(101) surface of α-cristobalite SiO2 with a single-silanol density of 4.9 nm⁻², C atom (in C2H7NOSb; bonded to 3 H and N; C-N 1.46 Å) of the adsorbed product of the step O-Sb(NMe2)2* + H2O → O-Sb(NMe2)(OH)* + HNMe2 (earlier: Sb(NMe2)3 binds at O-H and loses NMe2 as HNMe2), 0.61 nm⁻² coverage by HSE06 ΔSCF on r²SCAN+rVV10 geometries (remark: not checked against measurements; the product may have lower forms; less sure, as electrons probably drifted into a level that the hole pulls down) → core-level C 1s binding-energy shift (relative to C bonded to 3 H and N in gaseous Sb(NMe2)3) 0.52 eV